Within r2SCAN+rVV10, a 5-atom Nb cluster on bare wurtzite ZnO(10-10) (lowest flat-lying form) (remark: the flat form isn't level) is found to have a shortest Nb-Nb distance within the cluster of 2.38 Å, a shortest distance to a surface O atom of 1.95 Å, a net Bader charge on the cluster of 2.48 e, a net Hirshfeld spin moment on the cluster of 2.3 μB and an adhesion energy against the free cluster frozen in this shape (positive if bound) of 12.34 eV.